B2 PdCu (space group Pm-3m), Ge substituting for Pd, 1 in 16 by r²SCAN -> lattice parameter a 2.978 Å, mean dopant-site bond length (CN = 8) 2.558 Å, relative variation of the volume per atom -0.200 %
trigonal Ta2WMo5N8 (space group P3m1), Bi_Mo defect (site 2 of 5), dopant: Bi, 20% by r²SCAN -> average DOS within approximately ±0.4 eV of the Fermi level 0.403 states/eV per atom
Ir8In (space group I4/mmm), (110) surface, 11.6 Å film by WC -> calculated energy gap 0.0 eV
Ag2In2Se3S (space group Pc) by WC (remark: doubtful: it includes the strain energy of another functional's geometry) -> mixing energy relative to AgInS2 and AgInSe2 in the Pna21 structure -1.626 meV per atom
orthorhombic Ta2W3C5 (space group Amm2), V_W (q = 0) defect (site 2 of 2), 30-atom cell, chemical potentials of the pure elements by HSE (remark: doubtful: it includes the strain energy of another functional's geometry) -> defect formation enthalpy ΔH_f 5.5 eV
cubic MgZrPdCu (1 1 0) surface (space group F-43m), thickness t = 13.6 Å by r2SCAN+SOC -> E_vac − E_F 3.8 eV
Li6UO6 (space group R-3m), F substituting for O, 1 in 24 by HSE (remark: doubtful) -> calculated largest eigenvalue gap in the neighborhood of the Fermi level 1.903 eV
Ba2AuCu (space group Pmc21), neutral Cu vacancy, 32-atom cell, from the pure elements by BEEF-vdW (remark: doubtful: it includes the strain energy of another functional's geometry) -> defect formation enthalpy ΔH_f 0.2 eV